Compound & System & Theory & WBI of the Si–N bond to the leaving group & Partial charge on the central Si from IAO population analysis [e] & Charge of the departing N atom in the intrinsic atomic orbital basis [e] & WBI(Si–O, new bond) \\
\hline
third intermediate in the aqueous cleavage of the Si-N bond of SiF3-NH2 (a cluster model of silicon nitride) by OH⁻ & 3 further explicit waters, etchant at 1 mol/L, associative path; at this point: adduct & ωB97M-V/SMD//B3LYP-D4 & 0.45 & 2.00 & -0.79 & 0.81 \\